{"compound": "Nb11TaSi11B", "space_group": "Amm2", "system": "(1 2 0) face", "method": "DFT (PBEsol)", "surface formation energy [J/m²]": 1.96}
{"compound": "Ag2LiSbS4", "space_group": "Pmn21", "system": "(2 3 0) face", "method": "r2SCAN+rVV10", "remark": "perhaps lowered by a distortion", "surface formation energy [J/m²]": 0.37}
{"compound": "Sn3MgCa4", "space_group": "I4/mcm", "system": "(2 1 1) face, same orientation, cut at a different position", "method": "DFT (r2SCAN)", "surface formation energy [J/m²]": 0.78}
{"compound": "Zn7GeS8H8Cl8", "space_group": "P1", "system": "(0 1 -1) face", "method": "DFT (r2SCAN)", "remark": "may be polar", "surface formation energy [J/m²]": 0.27}
{"compound": "Ga9Ge2SiBiAs5", "space_group": "C2", "system": "(5 1 -1) face", "method": "DFT (r2SCAN)", "surface formation energy [J/m²]": 0.66}
{"compound": "NaMo2P3O12", "space_group": "R-3c", "system": "(01-12) face", "method": "r2SCAN+rVV10", "remark": "may be polar", "surface formation energy [J/m²]": 1.01}
{"compound": "CuZrSi", "space_group": "Pnma", "system": "(1 1 1) face", "method": "DFT (r2SCAN)", "surface formation energy [J/m²]": 2.13}
{"compound": "orthorhombic GaLiSe2", "system": "(0 1 0) face", "method": "DFT (r2SCAN)", "surface formation energy [J/m²]": 0.41}
{"compound": "Re4Ta3Ti", "space_group": "R-3m", "system": "(01-18) face", "method": "DFT (r2SCAN)", "surface formation energy [J/m²]": 3.38}
{"compound": "TcIn22Sc8NiS48", "space_group": "R3", "system": "(0001) face", "method": "DFT (r2SCAN)", "surface formation energy [J/m²]": 0.27}
{"compound": "TiNiAu", "space_group": "P4/nmm", "system": "(112) surface, no spin", "method": "r2SCAN+rVV10", "surface formation energy [J/m²]": 2.10}
{"compound": "Th4Co17Ir3", "space_group": "P-62m", "system": "(20-21) surface", "method": "DFT (r2SCAN)", "surface formation energy [J/m²]": 2.09}